DFT results

* SnO (tin monoxide), 2D sheet: DFT-PBE (remark: doubtful: the cells may differ in a second way, such as a distortion that only some of them made, so their differences needn't come from the stated change) ionization potential (IP) 5.3 eV
* Pt₄Ru, slab cut parallel to the (001) plane, ~14 Å slab cut parallel to {110} of the cubic parent structure, with Pd occupying the outermost Pt sites: DFT-PBEsol average nearest-neighbor distance 2.672 angstrom, separation of the outermost nuclei along the surface normal 12.15 angstrom, first-neighbor distance from a substitutional site to the film's host atoms 2.640 angstrom
* RhLiRb₂Cl₆(10-10) slab in P-3m1, 6.0 Å thick film: DFT-PBEsol EA 3.5 eV
* NbN (niobium nitride) in I4₁md, (110) surface, 7.2 Å thick film: DFT-PBE EA 2.7 eV